Simulation summary

When GeSi$_7$ (P$\bar{4}$3m) is calculated with PET-OMAD-S (machine-learned potential), the wavenumber of the lowest-lying optical phonon at the Brillouin zone centre (negative if imaginary) is 110.0 1/cm. When NbMoPt$_6$ (P$\bar{6}$m2) is calculated with SevenNet-0 (machine-learned potential), the wavenumber of the lowest-lying optical phonon at the Brillouin zone centre (negative if imaginary) is 47.81 1/cm. When Rh$_3$Si$_2$ (P$\bar{3}$m1) (-1% biaxial strain in the (0001) plane) is calculated with DFT (PBEsol), the wavenumber of the lowest-lying optical phonon at the Brillouin zone centre (negative if imaginary) is 180.3 1/cm. When hcp magnesium (-2.4% biaxial strain in the (11-20) plane) is calculated with DFT (PBE), the wavenumber of the lowest-lying optical phonon at the Brillouin zone centre (negative if imaginary) is 114.0 1/cm. When Hf$_2$ZrS$_2$Se$_4$ (Cm) is calculated with PET-MAD-S 1.6+D3(BJ) (machine-learned potential), the wavenumber of the lowest-lying optical phonon at the Brillouin zone centre (negative if imaginary) is 52.84 1/cm. We ran MACE-MPA-0 (machine-learned potential) on Cd$_2$SeTe (P3m1) and found that its wavenumber of the lowest-lying optical phonon at the Brillouin zone centre (negative if imaginary) is 31.19 1/cm. When cubic Li2 Rb1 Sb1 (Fm-3m, cubic) is calculated with r2SCAN meta-GGA, the wavenumber of the lowest-lying optical phonon at the Brillouin zone centre (negative if imaginary) is 90.90 1/cm. When Ba2TiSnO6 (P4/mmm) is calculated with DFT (PBEsol), the wavenumber of the lowest-lying optical phonon at the Brillouin zone centre (negative if imaginary) is -234.0 1/cm, the one-third of the trace of the high-frequency dielectric tensor is 5.488, the zero-frequency electronic refractive index (directional average) is 2.343 and the extraordinary minus ordinary refractive index is -0.031.